Calculated properties

r²SCAN gives MoLa<sub>3</sub>N<sub>5</sub> in I4/mcm, #140 a bulk modulus of 128 GPa.